We ran PET-MAD-S 1.6+D3(BJ) (machine-learned potential) on PF₄ [P1] and found that its volume is 14.9 Å³ per atom.
When YRh₂B₂C [I4/mmm] is calculated with TM, the density of states within about 0.2 eV of the Fermi level is 0.335 states/eV per atom.
When YScAl₄N₆ [Pm] (+2.4% uniaxial strain along [001], other dimensions held) is calculated with HSEsol, the calculated smallest direct gap is 2.421 eV.
We ran PBEsol+DMFT on TiIr [P4/mmm] and found that its largest lasting moment of a d shell in the paramagnet is 0.149 μB, its largest instantaneous moment of a d shell is 1.572 μB and its mass enhancement of the quasiparticles is 1.127.